Computed values

| Formula | Space group | System | Functional | Cell volume per atom [Å³ per atom] |
|---|---|---|---|---|
| WGeSi | Cmcm, #63 | [100] axis strained uniaxially by -1.6% | LDA | 13.8 |